First-principles data

PW91 gives Cu2Zn (space group I4/mmm, tetragonal) (at the lattice parameters of MgCu2) (remark: doubtful) an average band velocity magnitude at EF of 11.28 10⁵ m/s.
PBEsol predicts that CeAlSn (space group I41md) (-0.8% biaxial strain in the (001) plane) has a V/N of 25 Å^3/atom.
PBE predicts that Pd2Co5Ni (space group P3m1, trigonal) (biaxial ε∥ = -3%, (0001) plane) has a density of electronic states g(E) within roughly 0.2 eV on either side of the Fermi level of 0.890 states/eV per atom, a spin polarization near the Fermi level of -58.84 % and a largest on-site spin moment of 1.716 μ_B.
PBE gives ReTlS4 (space group I41/amd, tetragonal) a unit-cell edge length a of 6.684 Å, a unit-cell edge length c of 16.94 Å, a mass density of 4.554 g cm⁻³ and an avg. NN distance rNN of 2.361 Å.
PBEsol predicts that Al8As7Sb (space group Pm, monoclinic) (+2% (001) biaxial strain, out-of-plane dimension fixed) has an avg. NN distance rNN of 2.500 Å, a minimum first-shell distance around Sb of 2.625 Å and a longest Sb–X distance (X = first-shell neighbor) of 2.668 Å.
HSE06@PBE predicts that La2YAl3O9 (space group Cmmm) has a calculated bandgap energy of 4.9 eV.
PBEsol predicts that Ni6FeMn (space group P4/mmm, tetragonal) (biaxial ε∥ = -1.2%, (110) plane) has a calculated bandgap energy of 0.0 eV.
HSE06 gives SnSiGe2 (space group Pm, monoclinic) (+4.5% [001]/[010] shear strain) a calculated minimum direct band gap of 0.441 eV.
LAK gives In2GaAlN4 (space group I-4) a mh* (harmonic average over directions) of 0.485 m₀.
PBEsol gives IrLaGe3 (space group I4mm, tetragonal) a density of electronic states g(E) within roughly 0.2 eV on either side of the Fermi level of 0.306 states/eV per atom.
PBEsol gives WP (space group P-6m2, hexagonal) (biaxial ε∥ = +3%, (0001) plane) a density of electronic states g(E) within roughly 0.2 eV on either side of the Fermi level of 0.465 states/eV per atom, an average band velocity magnitude at EF of 5.890 10⁵ m/s, an E_strain of 30.48 meV per atom and a direction-averaged in-plane stress σip (positive for tension) of 10.97 GPa.
SevenNet-l3i5 (machine-learned potential) predicts that Al4SnMgO8 (space group F-43m, cubic) has a bulk elastic modulus of 166 GPa.
PBEsol gives Mn2CaSe3 (space group P-3m1, trigonal) (remark: not the ground state) a mass density of 5.112 g cm⁻³, an avg. NN distance rNN of 2.717 Å, a unit-cell edge length a of 3.904 Å, a unit-cell edge length c of 9.520 Å and an average of the 6 shortest interatomic distances from the Se site of 2.760 Å.
PBE predicts that AlInO3 (space group R3m, rhombohedral) has a C33 of 297.6 GPa, a C44 of 102.1 GPa, a Hill-averaged Poisson ratio of 0.295, a longitudinal sound velocity vl (polycrystalline) of 7.260 km/s, an isotropic aggregate VS of 3.913 km/s and an elastic Debye temperature θD of 579.0 K.
GFN1-xTB (tight binding) gives WSSe (space group P-3m1) a V/N of 18 Å^3/atom.
GFN1-xTB (tight binding) predicts that PbSi7C8 (space group P3m1) (remark: without LO-TO splitting) has a highest-frequency Γ mode without LO–TO splitting of 888 1/cm.